DFT results

DFT-LDA run on ε-In2S3(0001) slab, 8.7 Å thick film finished: surface energy = 0.19 J/m2
DFT (PBE) run on tetragonal BiBaO2Br(100) slab (I4mm), 8.1 Å thick film (remark: doubtful: it includes the strain energy of another functional's geometry) finished: surface energy = 0.46 J/m2
DFT (PBEsol) run on ScInAlN3 (P3m1), (11-20) surface, 6.2 Å film finished: surface energy = 2.09 J/m2
WC run on rhombohedral AlBSb2(11-20) slab (R3m), 6.0 Å thick film (remark: doubtful: it includes the strain energy of another functional's geometry) finished: surface energy = 0.46 J/m2